With r2SCAN-D4//rev-vdW-DF2, we obtain for solid Fe(tmeda)(hfac)2 (C2/c molecular crystal with 2 formula units in the primitive unit cell) (remark: the same calculation in rev-vdW-DF2 missed its lab check on differences between like compounds) a heat of sublimation at 298 K of 115.3 kJ/mol.
With r2SCAN-D4//rev-vdW-DF2, we obtain for solid C9H27B3N6 (SMILES CN(C)B1N(C)B(N(C)C)N(C)B(N(C)C)N1C) (P-1 molecular crystal with 2 formula units in the primitive unit cell) (remark: the same calculation in rev-vdW-DF2 missed its lab check on differences between like compounds) a heat of sublimation at 298 K of 103.5 kJ/mol.